First-principles data

| compound | symmetry | system | method | Ti magnetic moment at the saddle point [μ_B] | saddle-point relaxation volume [Å^3] | minimum Ti-Al distance at the transition state [Å] |
|---|---|---|---|---|---|---|
| Al | Fm-3m | Ti migration by the vacancy mechanism, on Al's site, paired with a vacancy of Al | r2SCAN meta-GGA | 0 | -2.5 | 2.62 |